Calculated properties

Co2FeAl (Cmmm) by PET-OMat-S (machine-learned potential) => energy measured from that of the Cmmm ordering with an unlike-pair fraction of 50% -1.532 meV/atom